Calculated properties

α-Sn (Fd-3m), +1.6% uniaxial strain along [001] / LDA (VWN)+SOC / DOS within ~0.2 eV of E_F 0.108 states/eV per atom
Ni3PtCo3Fe (#99), +2% uniaxial strain along [001] / BLYP / DOS within ~0.2 eV of E_F 1.047 states/eV per atom / spin polarization near E_F -66.11 % / maximum local spin moment 2.742 μ_B
T′-lanthanum copper oxide (#139), +2.25% shear strain between [100] and [001] / optB88-vdW (remark: doubtful) / DOS within ~0.2 eV of E_F 0.167 states/eV per atom
BiAuTe2 (#156) / PBEsol / DOS within ~0.2 eV of E_F 0.292 states/eV per atom
Ti2SiGe (#47) / PBEsol / DOS within ~0.2 eV of E_F 0.581 states/eV per atom
L10 FeNi (#123), -1.5% biaxial strain in the (001) plane / PBEsol / DOS within ~0.2 eV of E_F 0.639 states/eV per atom / mean Fermi velocity ⟨v_F⟩ 4.462 10⁵ m/s / spin polarization near E_F -23.60 % / maximum local spin moment 2.451 μ_B / strain energy per atom 4.374 meV atom⁻¹ / average in-plane stress (tensile positive) -4.580 GPa; vs measured: unstrained Fe0.5Ni0.5 (alloy, Fm-3m): ordered moment 2.54 μB (single crystal, for Fe, 300 K, disordered, neutron scattering)
NbTiN2 (#25) / vdW-DF-cx / DOS within ~0.2 eV of E_F 0.612 states/eV per atom / mean Fermi velocity ⟨v_F⟩ 2.835 10⁵ m/s
NbInCGe (#160) / PBE / DOS within ~0.2 eV of E_F 0.456 states/eV per atom / mean Fermi velocity ⟨v_F⟩ 5.531 10⁵ m/s
CsCl-type lead(II) telluride / PBE / DOS within ~0.2 eV of E_F 0.594 states/eV per atom / mean Fermi velocity ⟨v_F⟩ 5.926 10⁵ m/s
IrRuSi4 (#123), on the lattice of RuCoSi4 / PBEsol / DOS within ~0.2 eV of E_F 0.557 states/eV per atom
WZrN2 (#166) / optB88-vdW / DOS within ~0.2 eV of E_F 0.486 states/eV per atom / mean Fermi velocity ⟨v_F⟩ 6.008 10⁵ m/s
WP (I41md) / r2SCAN / DOS within ~0.2 eV of E_F 0.495 states/eV per atom / mean Fermi velocity ⟨v_F⟩ 5.042 10⁵ m/s
Ti2Hf2C3N (#166), +3% uniaxial strain along [0001] / PBE / DOS within ~0.2 eV of E_F 0.159 states/eV per atom / strain energy per atom 13.61 meV atom⁻¹ / uniaxial stress σ (positive in tension) 13.03 GPa
hcp elemental iron (#194) / WC / DOS within ~0.2 eV of E_F 1.141 states/eV per atom / mean Fermi velocity ⟨v_F⟩ 3.917 10⁵ m/s
Pd2BaAs2 (#12) / LDA / DOS within ~0.2 eV of E_F 0.442 states/eV per atom
WTaCN (#25) / TPSS / DOS within ~0.2 eV of E_F 0.080 states/eV per atom